Calculated properties

Crystal  Space group  Functional  Result
La2MgSi3  Fmmm  r2SCAN  minimum Si–Si interatomic distance 2.37 Å; NN Mg–Si separation 2.53 Å; NN La–Si separation 3.21 Å; NN La–Mg separation 3.32 Å
K2YPuO6  Fm-3m  r2SCAN  NN Pu–O separation 2.00 Å; NN Y–O separation 2.24 Å; NN K–O separation 3.00 Å
K2UPuS6  P21/c  r2SCAN+rVV10  NN U–S separation 2.53 Å; NN Pu–S separation 2.65 Å; NN K–S separation 3.21 Å
FrAg2CuSe2  C2/m  r2SCAN+rVV10  NN Cu–Se separation 2.26 Å; NN Ag–Se separation 2.51 Å; NN Fr–Se separation 3.67 Å
Co2NiGa2  Cmcm  r2SCAN  NN Co–Ga separation 2.46 Å; NN Ni–Ga separation 2.46 Å
TaCu2Zn  P4mm  r2SCAN  minimum Cu–Cu interatomic distance 2.48 Å; NN Cu–Zn separation 2.52 Å; NN Ta–Cu separation 2.71 Å
Y2GaTe  Cmcm  r2SCAN+rVV10  minimum Ga–Ga interatomic distance 2.69 Å; NN Y–Ga separation 3.00 Å; NN Y–Te separation 3.08 Å
Y4Sc3  I4/mmm  r2SCAN  minimum Sc–Sc interatomic distance 3.23 Å; NN Y–Sc separation 3.41 Å
SnSiSe3  P21/c  r2SCAN+rVV10  NN Si–Se separation 2.25 Å; NN Sn–Se separation 2.74 Å
LaY2Mg  Immm  r2SCAN  NN Y–Mg separation 3.25 Å; NN La–Mg separation 3.46 Å
NaMgHg2F8  C2/m  r2SCAN  NN Mg–F separation 2.00 Å; NN Hg–F separation 2.13 Å; NN Na–F separation 2.20 Å
RbPu(AsO4)2  C2/m  r2SCAN+U  NN As–O separation 1.63 Å; NN Pu–O separation 2.12 Å; NN Rb–O separation 3.26 Å
AgCrF4  P21/c  r2SCAN+U  NN Cr–F separation 1.88 Å; NN Ag–F separation 2.31 Å
C8H11Cl2NPtSe  P-1  r2SCAN+rVV10  NN N–H separation 1.02 Å; NN H–C separation 1.08 Å; minimum C–C interatomic distance 1.39 Å; NN C–Se separation 1.94 Å; NN N–Pt separation 2.04 Å; NN Pt–Cl separation 2.32 Å
YRh2Si2  I4/mmm  r2SCAN  NN Rh–Si separation 2.38 Å; NN Y–Si separation 3.11 Å
Na6CaCl8  Fm-3m  r2SCAN  NN Ca–Cl separation 2.72 Å; NN Na–Cl separation 2.82 Å
CuPdSe  C2/m  r2SCAN  NN Cu–Se separation 2.38 Å; NN Pd–Se separation 2.59 Å
I-AuBr  -  r2SCAN+rVV10  NN Au–Br separation 2.42 Å
MnFeB3  Cmcm  r2SCAN  minimum B–B interatomic distance 1.73 Å; NN Fe–B separation 2.11 Å; NN Mn–B separation 2.26 Å
NiRh3In4  I4/mmm  r2SCAN  NN Ni–In separation 2.75 Å; NN Rh–In separation 2.75 Å
K3Sc2InO6  C2/m  r2SCAN  NN Sc–O separation 2.16 Å; NN In–O separation 2.22 Å; NN K–O separation 2.67 Å
NpSi  Cmcm  r2SCAN  minimum Si–Si interatomic distance 2.45 Å; NN Np–Si separation 3.01 Å
Sr2Mg12Pt7  P-6  r2SCAN  NN Mg–Pt separation 2.59 Å; NN Sr–Pt separation 3.31 Å
Sc4Rh3Ir  I4/mmm  r2SCAN  NN Sc–Ir separation 2.78 Å; NN Sc–Rh separation 2.78 Å